DFT results

Compound & Space group & Theory & Remark & Formation energy [eV/atom] \\
\hline
LaGa2Al4 & Cmmm & HSE06 hybrid DFT & doubtful: it includes the strain energy of another functional's geometry & -0.32 \\